Computed values

Task: estimate the G0W0 with spin-orbit coupling result for As4Os [P21/c].
Answer: calculated Eg 0.38 eV

Task: estimate the DFT-r2SCAN result for a (114)-oriented surface of Co4CrFe2Pt9 [P4/mmm] (remark: on (114), O next to Cr, H to Co and Pt).
Answer: DFT-r2SCAN energy of side-by-side H2O dissociation products -0.66 eV